Computed values

[PBEsol] YSc₄In₃N₈ (yttrium scandium indium nitride) (Pm): cell parameter a = 5.630 Å, cell length b = 3.257 Å, c lattice constant = 10.72 Å, mass per unit volume = 6.209 g/cm³, average nearest-neighbor distance ⟨dNN⟩ = 2.258 Å, cell angle beta (conventional cell) = 99.45 degrees
[PBE] cuprite (Cu₂O), (111)-oriented surface, 5.0 Å thin film: average nearest-neighbor distance ⟨dNN⟩ = 1.859 Å, separation of the film's two opposite outermost atomic planes = 4.043 Å, minimum interatomic distance = 1.837 Å
[PBEsol] hP12-WB₂, neutral B vacancy (site 1 of 3), simulation box of 48 atoms: mean density of states in a window of roughly ±0.4 eV centred on EF = 0.300 states/eV per atom
[PBE] Bi₂Sb₂Se₃Te₃ (Cm): average electron effective mass = 0.13 mₑ
[r2SCAN] HgZnSe₂ (mercury zinc selenide) (R3m), neutral Zn vacancy, relative to the pure elements, supercell of 28 atoms: defect formation enthalpy ΔHf = 3.06 eV
[SevenNet-l3i5 (machine-learned potential)] HfZr₃Ni₇Ge₆ (hafnium zirconium nickel germanide) (R-3m): ΔH_mix relative to Hf₄Ni₇Ge₆ (Im-3m) and Zr₄Ni₇Ge₆ (Im-3m) = -0.709 meV atom⁻¹
[SevenNet-l3i5 (machine-learned potential)] Pb₂CuTeO₆ (I4/m), N-on-O substitution (1-fold site), 1 out of 30: substitutional energy = 3.87 eV
[PBE] TiSiO₄ (Cmmm), (100)-oriented surface, 9.4 Å thin film: average nearest-neighbor distance ⟨dNN⟩ = 1.796 Å, separation of the film's two opposite outermost atomic planes = 8.789 Å, minimum interatomic distance = 1.707 Å
[PBEsol] SnGeSSe (R3m), (11-20)-oriented surface, 6.0 Å thin film: electron affinity = 4.08 eV
[r2SCAN] hcp Hf, (11-20)-oriented surface, 9.6 Å thin film (remark: doubtful: it includes the strain energy of another functional's geometry): surface energy = 2.01 J m-2
[PBE] AgCuAl2O4 (P-6m2), neutral Ag vacancy, 32-atom cell, from the pure elements: defect formation enthalpy ΔHf = 0.70 eV
[PBE] Cd3SSeTe (Imm2): volume = 30.2 Å^3/atom
[PBE] TaNbCN (R3m), (11-20)-oriented surface, 6.3 Å thin film: work function = 3.87 eV
[PBEsol] InGa3Sb4 (P-43m): mass per unit volume = 5.598 g/cm³, average nearest-neighbor distance ⟨dNN⟩ = 2.679 Å, cell parameter a = 6.219 Å, mean separation ⟨d⟩ between indium and its 4 closest neighbors = 2.781 Å, mean separation ⟨d⟩ between gallium and its 4 closest neighbors = 2.665 Å
[WC] TaRu3 (Pm-3m): mean density of states in a window of roughly ±0.4 eV centred on EF = 1.112 states/eV per atom
[r2SCAN] CrOBr, 2D form: magnetization M = 1.00 μB/atom